First-principles data

DFT-PBEsol run on saturated AlN(10-10) with one Al–NH2 bond per topmost Al and one N–H bond per topmost N, band of the torsion of NH2 bonded to Al (mixed with the wag of NH2 bonded to Al; one mode per cell) at the reacting site after the step N-H* + N-Hf(NH2)3* → (N)2Hf(NH2)2* + NH3 (earlier: HfCl4 binds at N-H and loses Cl as HCl, then NH3 replaces the grafted group's Cl with NH2, releasing HCl (three times)), 0.9 nm² cell (remark: the product may have lower forms; less sure, as it couples to atoms that were held) finished: ω_harm = 605 cm^-1